SnC2O4 (space group #15), (001) plane strained biaxially by -1.5%, remaining dimensions unchanged; vdW-DF-cx (remark: doubtful); electron band mass: 3.94 m_0